{"formula": "L10 NiFe(110) surface", "case": "10.5 Å thin film", "xc": "GGA-PBEsol", "work function [eV]": 4.7}
{"formula": "In6AlGaTe7S", "sg": "Cm", "xc": "MACE-MPA-0 (machine-learned potential)", "formation energy [eV per atom]": -0.4}
{"formula": "HfTaRu2O8", "sg": "C2/m", "xc": "SevenNet-0 (machine-learned potential)", "elastic Debye temperature [K]": 421.3}
{"formula": "ordered HfSi0.5Ge0.5Te4", "sg": "Cm", "xc": "rev-vdW-DF2", "formation energy [eV per atom]": -0.4}
{"formula": "BeZn2S3", "sg": "P3m1", "xc": "PET-MAD-S 1.6 (machine-learned potential)", "bulk modulus [GPa]": 80}
{"formula": "NbSnS2Se2", "sg": "Cm", "xc": "PBE+D3(BJ)", "density of states within about 0.2 eV of the Fermi level [states/eV per atom]": 0.398}
{"formula": "ordered Sc0.25In0.25Al0.5N", "sg": "Pm", "case": "C-on-N substitution (C_N) (next to 3 Al and 1 In), site fraction 1/16", "xc": "MACE-MPA-0 (machine-learned potential)", "substitution energy [eV]": 2.9}
{"formula": "NiCuO4", "sg": "Imma", "case": "(110) surface, 4.0 Å film", "xc": "GGA-PBEsol", "largest spin moment on one atom [μB]": 0.268}
{"formula": "PdNiIn3(11-20) surface", "sg": "P3m1", "case": "8.9 Å thin film", "xc": "r²SCAN", "density of states within about 0.2 eV of the Fermi level [states/eV per atom]": 0.420}
{"formula": "Ag3Cd(0001) surface", "sg": "P63/mmc", "case": "9.5 Å thin film", "xc": "GGA-PBEsol", "work function [eV]": 4.6}
{"formula": "CaPb3I8", "sg": "P-3m1", "xc": "PET-OMat-S+D3(BJ) (machine-learned potential)", "volume [Å³ per atom]": 41}
{"formula": "BiSbTe3", "sg": "Cm", "case": "ultrathin sheet, thickness 1 layer", "xc": "PBE+D3(BJ)", "hole mass (harmonic mean over directions) [m_e]": 0.438}